* 4L GaSe (AbbA/BaaB/AccA/CaaC), site order: bottom to top, uppercase = anion: optB86b-vdW (remark: not checked against measurements; sensitive to the choice of valence shells) spacing between the facing atomic planes of layers 1 and 2 (from the bottom) 3.254 Å, spacing between the facing atomic planes of layers 2 and 3 (from the bottom) 3.208 Å, spacing between the facing atomic planes of layers 3 and 4 (from the bottom) 3.253 Å
* 6-layer MoS2 in AbA BcB AbA CaC AbA BcB stacking, site order: bottom to top, uppercase = anion: LDA (remark: not checked against measurements) spacing between the facing atomic planes of layers 1 and 2 (from the bottom) 2.888 Å, spacing between the facing atomic planes of layers 2 and 3 (from the bottom) 2.897 Å, spacing between the facing atomic planes of layers 3 and 4 (from the bottom) 2.901 Å, spacing between the facing atomic planes of layers 4 and 5 (from the bottom) 2.899 Å, spacing between the facing atomic planes of layers 5 and 6 (from the bottom) 2.888 Å
* 6-layer stack of BN in Ab Bc Ab Bc Ca Ab stacking, site order: bottom to top, uppercase = anion: rev-vdW-DF2 (remark: not checked against measurements) spacing between the facing atomic planes of layers 1 and 2 (from the bottom) 3.272 Å, spacing between the facing atomic planes of layers 2 and 3 (from the bottom) 3.258 Å, spacing between the facing atomic planes of layers 3 and 4 (from the bottom) 3.257 Å, spacing between the facing atomic planes of layers 4 and 5 (from the bottom) 3.261 Å, spacing between the facing atomic planes of layers 5 and 6 (from the bottom) 3.272 Å